Calculated properties

monoclinic Al2Mg3N4 (C2/c, No. 15), +3% uniaxial deformation along [001], cell otherwise fixed | DFT (PBE) | mean nearest-neighbour (NN) spacing 2.008 Å | shortest Al–neighbor distance in the first coordination shell 1.902 Å | largest Al–ligand distance in the first coordination shell 1.954 Å
NbW2MoSe8 (P-6m2), -4.5% biaxial strain in the (0001) plane, other dimensions held | PBE+D3(BJ) | mean nearest-neighbour (NN) spacing 2.521 Å | shortest Se–neighbor distance in the first coordination shell 2.505 Å | largest Se–ligand distance in the first coordination shell 2.552 Å